1. hydroxylated m-HfO₂(1̄11) slab with 2.3 singly coordinated and 2.3 bridge-bonded OH groups per nm² of surface, surface O atom (bonded to 3 Hf, and to Si of the adsorbate; 1.3 Å below the adsorbate-free surface's top heavy atom) beside the adsorbed product of the step O-Si(OEt)3* + H2O → O-Si(OH)(OEt)2* + EtOH (earlier: Si(OEt)4 binds at O-H and loses OEt as EtOH), at a coverage of 0.76/nm²: r2SCAN ΔSCF on r2SCAN+rVV10 geometries (remark: its lab check passed, but had no case like this; the product may have lower forms) EB(O 1s) (adsorbate-free surface E_vac = 0, calibrated to one experimental line) 535.44 eV, O 1s binding energy shift relative to the substrate peak 0.24 eV, initial-state O 1s chemical shift referenced to the substrate signal -0.14 eV, screening component of the substrate-referenced oxygen 1s binding-energy shift 0.38 eV